Cl/NH-terminated β-Si3N4(0001) (6.0 Cl nm⁻², 6.0 NH nm⁻²), reaction Cl* + Hf(NMe2)4 → NMe2* + HfCl(NMe2)3 (Hf(NMe2)4 = tetrakis(dimethylamido)hafnium), simulation cell cross-section 1.50 nm² by r2SCAN+rVV10 → atoms-in-molecules (AIM) charge of the reacting Si atom at the transition state 3.05 e, atoms-in-molecules (AIM) charge of the reacting Cl atom at the transition state -0.75 e, atoms-in-molecules (AIM) charge of the reacting Hf atom at the transition state 2.40 e, atoms-in-molecules (AIM) charge of the reacting N atom at the transition state -1.23 e
bare W(110), reaction SiH3(NiPr2) → SiH2(NiPr2)* + H* (SiH3(NiPr2) = (diisopropylamino)silane) at a full inhibitor layer of aniline (bound by aniline → C6H6N* + ½ H2; 2.7 per nm²), 1.48 nm² cell by r2SCAN+rVV10 (remark: an unconfirmed saddle) → atoms-in-molecules (AIM) charge of the reacting Si atom at the transition state 1.82 e, atoms-in-molecules (AIM) charge of the reacting H atom at the transition state -0.54 e
Ru(0001) (clean surface), reaction C5H14NSi* → CH2* + C4H12NSi* at a full inhibitor layer of (dimethylamino)trimethylsilane (bound by SiMe3(NMe2) → SiC5H14N* + ½ H2; 1.9 per nm²), simulation cell cross-section 1.57 nm² by r2SCAN+rVV10 → atoms-in-molecules (AIM) charge of the reacting Si atom at the transition state 2.68 e, atoms-in-molecules (AIM) charge of the reacting C atom at the transition state -0.94 e, atoms-in-molecules (AIM) charge of the reacting N atom at the transition state -1.39 e
amorphous SiO2 slab terminated by 4.1 F per nm², reaction F* + MoOCl4 → MoOFCl4* (bound by one of its O in the place of that F), simulation cell cross-section 1.45 nm² by r2SCAN+rVV10 (remark: one patch of a glass that a learned potential made; the slab has a lower form) → atoms-in-molecules (AIM) charge of the reacting Si atom at the transition state 3.37 e, atoms-in-molecules (AIM) charge of the reacting F atom at the transition state -0.83 e, atoms-in-molecules (AIM) charge of the reacting Mo atom at the transition state 2.43 e, atoms-in-molecules (AIM) charge of the reacting O atom at the transition state -0.92 e
NiSi(010) without adsorbates, in the Pnma convention that takes b as the shortest axis, reaction Ru(tmm)(CO)3 → Ru(tmm)(CO)2* + CO* (Ru(tmm)(CO)3 = tricarbonyl(trimethylenemethane)ruthenium) at a full inhibitor layer of butanethiol (bound by BuSH → C4H9S* + H*; 4.4 per nm²), less one molecule per cell,, simulation cell cross-section 1.13 nm² by r2SCAN+rVV10 (remark: the reference layer relaxed to a lower form; the slab has a lower form) → atoms-in-molecules (AIM) charge of the reacting Si atom at the transition state 0.87 e, atoms-in-molecules (AIM) charge of the reacting Ru atom at the transition state 0.81 e, atoms-in-molecules (AIM) charge of the reacting C atom at the transition state 0.47 e
bare Cu(111), reaction Si2Cl6 → Si2Cl5* + Cl* at a full inhibitor layer of aniline (bound by aniline → C6H6N* + ½ H2; 5.4 per nm²), less one molecule per cell,, 1.48 nm² cell by r2SCAN+rVV10 (remark: an unconfirmed saddle; the inhibitors move aside, over an unknown barrier) → atoms-in-molecules (AIM) charge of the reacting Si atom at the transition state 2.08 e, atoms-in-molecules (AIM) charge of the reacting Cl atom at the transition state -0.65 e
amorphous Al2O3 surface bearing 7.2 OH groups per nm², reaction O-[C10H23Si]* + MoO2Cl2 → O-MoOCl2(O[C10H23Si])* at a full inhibitor layer of (dimethylamino)dimethyl(octyl)silane (bound by SiMe2(nOct)(NMe2) + H* → SiC10H23* + C2H7N; 2.7 per nm²), less one molecule per cell,, simulation cell cross-section 1.11 nm² by r2SCAN+rVV10 (remark: one patch of a glass that a learned potential made; the slab has a lower form) → atoms-in-molecules (AIM) charge of the reacting Si atom at the transition state 3.00 e, atoms-in-molecules (AIM) charge of the reacting Mo atom at the transition state 2.56 e
Mo(110) (clean surface), reaction Si(NCO)4 → Si(NCO)3* + NCO* at a full inhibitor layer of aniline (bound by aniline → C6H6N* + ½ H2; 2.6 per nm²), less one molecule per cell,, simulation cell cross-section 1.54 nm² by r2SCAN+rVV10 → atoms-in-molecules (AIM) charge of the reacting Si atom at the transition state 2.21 e, atoms-in-molecules (AIM) charge of the reacting N atom at the transition state -1.46 e
H-passivated 4H-SiC(0001) with one H atom per top-layer Si, reaction Si-H* + MoF6 → Si-MoF5* + HF, simulation cell cross-section 0.98 nm² by r2SCAN+rVV10 (remark: its electronic state is in doubt; on the hexagonally stacked one of this polytype's two terraces) → atoms-in-molecules (AIM) charge of the reacting Si atom at the transition state 2.15 e, atoms-in-molecules (AIM) charge of the reacting H atom at the transition state 0.58 e, atoms-in-molecules (AIM) charge of the reacting Mo atom at the transition state 2.83 e, atoms-in-molecules (AIM) charge of the reacting F atom at the transition state -0.70 e